Compound; Symmetry; Case; Method; Remark; Result
Ta2AlC; P63/mmc; N migration by the interstitial mechanism; RPBE on rescaled r2SCAN geometries; not checked against measurements; "migration energy for three-dimensional diffusion excluding zero-point energy 6.00 eV; energy barrier to diffusion in 3D with zero-point vibrational energy from r2SCAN 5.99 eV"
TiSi2; No. 63; I interstitial migration, stable configuration: substitutional I on the Si sublattice plus the ejected Si atom; r2SCAN+rVV10 on rescaled r2SCAN geometries; "not checked against measurements; the lowest interstitial has a host atom off its site, which may take a high barrier to reach; the small cell strains the interstitial, raising its energy; the small cell strains the saddle, raising its energy; a lower path may have been missed; reaching this path from the most stable site may cost more"; "migration energy for three-dimensional diffusion excluding zero-point energy 3.39 eV; energy barrier to diffusion in 3D with zero-point vibrational energy from r2SCAN 3.39 eV"
RhAl; No. 221; He interstitial migration; r2SCAN+rVV10 on rescaled r2SCAN geometries; not checked against measurements; "migration energy for three-dimensional diffusion excluding zero-point energy 0.49 eV; energy barrier to diffusion in 3D with zero-point vibrational energy from r2SCAN 0.43 eV"
Re; No. 194; C interstitial migration; RPBE on rescaled r2SCAN geometries; the same calculation in r2SCAN missed its lab check on diffusivities; "migration energy for three-dimensional diffusion excluding zero-point energy 2.70 eV; energy barrier to diffusion in 3D with zero-point vibrational energy from r2SCAN 2.65 eV"
Ni3Si; Pm-3m; He migration by the interstitial mechanism; PBEsol on rescaled r2SCAN geometries; not checked against measurements; "migration energy for three-dimensional diffusion excluding zero-point energy 0.43 eV; energy barrier to diffusion in 3D with zero-point vibrational energy from r2SCAN 0.41 eV"
RuO2; No. 136; B interstitial migration; RPBE on rescaled r2SCAN geometries; "not checked against measurements; run without spin, though r2SCAN would give the crystal moments"; "migration energy for three-dimensional diffusion excluding zero-point energy 2.35 eV; energy barrier to diffusion in 3D with zero-point vibrational energy from r2SCAN 2.30 eV"
AuAl2; Fm-3m; He migration by the interstitial mechanism, on the way He takes a site of Al and pushes that atom out; r2SCAN+rVV10 on rescaled r2SCAN geometries; not checked against measurements; "migration energy for three-dimensional diffusion excluding zero-point energy 2.38 eV; energy barrier to diffusion in 3D with zero-point vibrational energy from r2SCAN 2.35 eV"
CoSi2; No. 225; B interstitial migration, stable configuration: substitutional B on the Co sublattice plus the ejected Co atom; r2SCAN+rVV10 on rescaled r2SCAN geometries; "not checked against measurements; the lowest interstitial has a host atom off its site, which may take a high barrier to reach; in the undisturbed crystal it would dissolve less, bind to vacancies much more strongly and perhaps move faster; reaching this path from the most stable site may cost more"; "migration energy for three-dimensional diffusion excluding zero-point energy 2.56 eV; energy barrier to diffusion in 3D with zero-point vibrational energy from r2SCAN 2.56 eV"
MoSi2; No. 139; F interstitial migration; r2SCAN meta-GGA; not checked against measurements; "migration energy for three-dimensional diffusion excluding zero-point energy 0.81 eV; ZPE-corrected migration barrier for 3D diffusion 0.79 eV"
Mo3Al; No. 223; He interstitial migration; r2SCAN meta-GGA; not checked against measurements; "migration energy for three-dimensional diffusion excluding zero-point energy 0.22 eV; ZPE-corrected migration barrier for 3D diffusion 0.20 eV"
WSi2; I4/mmm; P migration by the interstitial mechanism, on the way P takes a site of Si and pushes that atom out; RPBE on rescaled r2SCAN geometries; "not checked against measurements; reaching this path from the most stable site may cost more"; "migration energy for three-dimensional diffusion excluding zero-point energy 1.15 eV; energy barrier to diffusion in 3D with zero-point vibrational energy from r2SCAN 1.14 eV"
W; No. 223; B interstitial migration; RPBE on rescaled r2SCAN geometries; the same calculation in r2SCAN missed its lab check on diffusivities; "migration energy for three-dimensional diffusion excluding zero-point energy 0.63 eV; energy barrier to diffusion in 3D with zero-point vibrational energy from r2SCAN 0.61 eV"